Calculated properties

clean Ru(0001) surface, reaction Ru(dmpd)2 → C14H21Ru* + H* (by C-H scission; Ru(dmpd)2 = bis(2,4-dimethylpentadienyl)ruthenium) at a full inhibitor layer of (dimethylamino)trimethylsilane (bound by SiMe3(NMe2) → SiC5H14N* + ½ H2; 1.9 per nm²), less one molecule per cell,, lateral cell area: 1.57 nm² / rev-vdW-DF2//r2SCAN+rVV10 (remark: not checked against measurements; the inhibitors move aside, over an unknown barrier) / transition-state energy (relative to the separated reactants): -1.53 eV / activation barrier (from the adsorbed state): 0.06 eV / shift of the transition-state energy by the inhibitor (inhibited less uninhibited surface, each at its best site): 1.43 eV / reaction energy (from the separated reactants to the adsorbed products): -2.15 eV
amorphous HfO2 with 6.7×10¹⁴ OH/cm², reaction [C2H5O]* + Hf(NMe2)4 → NMe2* + [C2H5O]Hf(NMe2)3 (Hf(NMe2)4 = tetrakis(dimethylamido)hafnium) at a full inhibitor layer of ethanol (bound by EtOH + OH* → C2H5O* + H2O; 5.9 per nm²), lateral cell area: 1.19 nm² / rev-vdW-DF2//r2SCAN+rVV10 (remark: not checked against measurements; from a constrained structure, not a true saddle; one patch of a glass that a learned potential made) / transition-state energy (relative to the separated reactants): 1.86 eV / activation barrier (from the adsorbed state): 2.54 eV
amorphous Si3N4 with 4.3×10¹⁴ cm⁻² NH2 and 4.3×10¹⁴ cm⁻² NH, reaction [C5H9O2]* + MoCl5 → Cl* + [C5H9O2]MoCl4 at a full inhibitor layer of pivalic acid (bound by tBuCOOH + NH2* → C5H9O2* + NH3; 3.4 per nm²), lateral cell area: 1.16 nm² / rev-vdW-DF2//r2SCAN+rVV10 (remark: not checked against measurements; from a constrained structure, not a true saddle; its edge-sharing tetrahedra may be unusually reactive; one patch of a glass that a learned potential made; the slab has a lower form) / transition-state energy (relative to the separated reactants): 5.12 eV / activation barrier (from the adsorbed state): 5.61 eV
amorphous SiO2 with 4.1×10¹⁴ OH/cm², reaction [C2H3O2]* + Ru(chd)(CO)3 → [C2H3O2]Ru(chd)(CO)2* + CO (Ru(chd)(CO)3 = tricarbonyl(1,3-cyclohexadiene)ruthenium) at a full inhibitor layer of acetic acid (bound by AcOH + OH* → C2H3O2* + H2O; 3.4 per nm²), less one molecule per cell,, lateral cell area: 1.45 nm² / ωB97M-V//r2SCAN+rVV10 (remark: not checked against measurements; from a constrained structure, not a true saddle; one patch of a glass that a learned potential made; the slab has a lower form) / transition-state energy (relative to the separated reactants): 0.94 eV / activation barrier (from the adsorbed state): 1.70 eV
amorphous WO3 with 4.1 OH per nm² (a model of tungsten's native oxide), reaction Hf(NMe2)4 → HfC8H24N4(H2)* (in which the surface's O-H bond parts, with what it took from the surface in brackets; Hf(NMe2)4 = tetrakis(dimethylamido)hafnium) at a full inhibitor layer of (dimethylamino)trimethylsilane (bound by SiMe3(NMe2) + H* → SiC3H9* + C2H7N; 2.7 per nm²), 1.46 nm² cell / optB88-vdW//r2SCAN+rVV10 (remark: not checked against measurements; a higher saddle may lie on the way; from a constrained structure, not a true saddle; one patch of a glass that a learned potential made) / transition-state energy (relative to the separated reactants): 2.10 eV / activation barrier (from the adsorbed state): 3.02 eV
amorphous Al2O3 with 7.2 OH per nm², reaction [C6H13S]* + MoCl5 → Cl* + [C6H13S]MoCl4 at a full inhibitor layer of hexanethiol (bound by HexSH + OH* → C6H13S* + H2O; 4.5 per nm²), less one molecule per cell,, 1.11 nm² cell / HSE06-D3(BJ)//r2SCAN+rVV10 (remark: not checked against measurements; a higher saddle may lie on the way; from a constrained structure, not a true saddle; one patch of a glass that a learned potential made; the products lie above the transition state; the slab has a lower form; the top may be a constrained point on the way into the layer) / transition-state energy (relative to the separated reactants): -0.82 eV
hydrogenated amorphous silicon carbide (SiC:H) with 42% H (modelled as Si40C44H60), reaction Si-H + HCl → Si-Cl + H2 of one molecule with one Si-H bond, lowest found in a search over such bonds / r2SCAN+rVV10 (remark: barely checked against measurements; the glass is a bond-switching model; probably about 0.2 eV too low, to judge by coupled cluster on molecules) / transition-state energy (relative to the free gas and the empty glass): 0.69 eV
clean Cu(111) surface, reaction C4H9S* + NH3 → BuSH + NH2* at a full inhibitor layer of butanethiol (bound by BuSH → C4H9S* + ½ H2; 6.1 per nm²), lateral cell area: 1.48 nm² / rev-vdW-DF2//r2SCAN+rVV10 (remark: r2SCAN+rVV10 missed its lab check on layers' densities and losses; a higher saddle may lie on the way) / transition-state energy (relative to the separated reactants): 1.52 eV
clean (100) surface of TiN, reaction [C2H5O]* + MoOCl4 → Cl* + [C2H5O]MoOCl3 at a full inhibitor layer of ethanol (bound by EtOH → C2H5O* + ½ H2; 6.7 per nm²), lateral cell area: 1.78 nm² / rev-vdW-DF2//r2SCAN+rVV10 (remark: not checked against measurements; from a constrained structure, not a true saddle) / transition-state energy (relative to the separated reactants): 0.87 eV
a-Si4O5N2, reaction Si-O + HF → Si-F + H-O of one molecule with one Si-O bond, one representative site, d(Si–O) = 1.62 Å, ∠Si–O–Si = 131°, attacked Si bound to 4 O, leaving O to 2 Si / r2SCAN+rVV10 (remark: barely checked against measurements; a learned potential made the glass; probably about 0.2 eV too low, to judge by coupled cluster on molecules) / transition-state energy (relative to the free gas and the empty glass): 0.98 eV / activation barrier (from the molecule's lowest state beside the bond): 1.47 eV
clean Mo(110) surface, reaction Hf(NMe2)4 → C8H23HfN4* + H* (by C-H scission; Hf(NMe2)4 = tetrakis(dimethylamido)hafnium) at a full inhibitor layer of ethanol (bound by EtOH → C2H5O* + ½ H2; 5.9 per nm²), lateral cell area: 1.54 nm² / r2SCAN+rVV10 (remark: not checked against measurements; an unconfirmed saddle) / transition-state energy (relative to the separated reactants): 0.91 eV / activation barrier (from the adsorbed state): 1.55 eV / shift of the transition-state energy by the inhibitor (inhibited less uninhibited surface, each at its best site): 4.16 eV
hydroxylated wurtzite ZnO(0001), with 5.6 bridging OH per nm², reaction O-H* + GaMe3 → O-GaMe2* + CH4 (first ligand exchange), 1.08 nm² cell / rev-vdW-DF2//r2SCAN+rVV10 (remark: r2SCAN+rVV10 missed its lab check on barriers; the polar slab has an unscreened field) / transition-state energy (relative to the separated reactants): -0.22 eV / reverse barrier (from the adsorbed products): 1.70 eV
clean W(110) surface, reaction Mo(CO)6 → Mo(CO)5* + CO* at a full inhibitor layer of 2,2,6,6-tetramethyl-3,5-heptanedione (enol) (bound by Hthd → C11H19O2* + ½ H2; 1.3 per nm²), lateral cell area: 1.48 nm² / rev-vdW-DF2//r2SCAN+rVV10 (remark: not checked against measurements; from a constrained structure, not a true saddle; the top may be a constrained point on the way into the layer) / transition-state energy (relative to the separated reactants): 0.93 eV / shift of the transition-state energy by the inhibitor (inhibited less uninhibited surface, each at its best site): 5.78 eV
amorphous hydrogenated silicon nitride (SiN:H) with 20 atomic percent hydrogen (simulation cell Si44N62H26), reaction Si-H + HBr → Si-Br + H2 of one molecule with one Si-H bond, lowest located in a site search for this bond type / PBE0-D3(BJ) on r2SCAN+rVV10 geometries (remark: barely checked against measurements; the glass is a bond-switching model; probably about 0.2 eV too low, to judge by coupled cluster on molecules; the molecule may have easier ways to react) / transition-state energy (relative to the free gas and the empty glass): 0.72 eV
clean Pt(111) surface, reaction Ru(tmm)(CO)3 → Ru(tmm)(CO)2* + CO* (Ru(tmm)(CO)3 = tricarbonyl(trimethylenemethane)ruthenium) at a full inhibitor layer of bis(dimethylamino)dimethylsilane (bound by SiMe2(NMe2)2 → SiC6H17N2* + ½ H2; 1.2 per nm²), lateral cell area: 1.67 nm² / optB88-vdW//r2SCAN+rVV10 (remark: not checked against measurements) / transition-state energy (relative to the separated reactants): -1.60 eV / activation barrier (from the adsorbed state): 0.02 eV / shift of the transition-state energy by the inhibitor (inhibited less uninhibited surface, each at its best site): 1.43 eV / reaction energy (from the separated reactants to the adsorbed products): -2.52 eV
amorphous Ta2O5 with 4.7×10¹⁴ OH/cm², reaction O-H* + MoCl5 → O-MoCl4* + HCl at a full inhibitor layer of aniline (bound by aniline + OH* → C6H6N* + H2O; 3.9 per nm²), less one molecule per cell,, lateral cell area: 1.27 nm² / optB88-vdW//r2SCAN+rVV10 (remark: not checked against measurements; one patch of a glass that a learned potential made; the slab has a lower form) / transition-state energy (relative to the separated reactants): -0.26 eV / shift of the transition-state energy by the inhibitor (inhibited less uninhibited surface, each at its best site): 1.85 eV / reaction energy (from the separated reactants to the adsorbed products): -0.69 eV / reaction energy (from the separated reactants to the separated products): -0.40 eV
Mo native oxide, modeled as a-MoO3 with 4.1 OH/nm², reaction O-H* + Ru(dmbd)(CO)3 → O-Ru(CO)3(dmbd·H)* (Ru(dmbd)(CO)3 = tricarbonyl(2,3-dimethylbutadiene)ruthenium), lateral cell area: 1.46 nm² / r2SCAN+rVV10 (remark: this method missed its lab check on barriers; a lower path may exist; a structure isn't fully relaxed; one patch of a glass that a learned potential made; the path was followed in a higher electronic state) / transition-state energy (relative to the separated reactants): -0.20 eV